First-principles data

Calculations on the Zr_{Al}–B_{Al} complex in aluminum nitride (charge 0, spin 1/2, about C1 symmetry, nucleus: Al with 4 N at 1.87 to 1.94 Å, 2.89 Å from the atom with the most spin) with r²SCAN on HSE06 geometries yield a ²⁷Al CQ of -4.25 MHz and a Voronoi spin population of the atom of 0.059 electrons.